Task: estimate the rev-vdW-DF2 result for HMe-amd adsorbed on Co(0001) (HMe-amd: N,N'-dimethylacetamidine).
Answer: shortest N–Co bond length between adsorbate and surface 2.01 Å, shortest C–Co bond length between adsorbate and surface 2.02 Å, maximum C-N bond length within the adsorbate 1.48 Å and internal C-C bond length of the adsorbate 1.51 Å